Computed values

Crystal	Space group	Method	Calculated energy gap [eV]
rhombohedral MgZnHf₂O₆ (magnesium zinc hafnium oxide)	R3	PBE+U	4.21